First-principles data

adsorbate-free Rh(111), surface Rh atom (bonded to 9 Rh, and to S of the adsorbate; 0.1 Å above the adsorbate-free surface's top heavy atom; one of 3 alike) beside reacted SOCl2 (split into OS (on Rh) and 2 × Cl (on Rh)), coverage 1.01 per nm²
functional: RPBE ΔSCF on r2SCAN+rVV10 geometries
remark: other products may be lower
Rh 3d5/2 binding energy (referenced to the Fermi level, calibrated to one measured line): 307.01 eV
XPS chemical shift of Rh 3d5/2 from the substrate component: -0.21 eV